substitutional As atom in the top layer of Cu(110) by RPBE on rescaled rev-vdW-DF2 geometries (remark: the same calculation in rev-vdW-DF2 missed its lab check on pure metals) => E_form(As_Cu) with respect to AsH3(g) − 3/2 H2(g) and solid Cu -1.28 eV, segregation energy relative to the equivalent site 3.7 Å below the surface (negative if this site is favored) -1.21 eV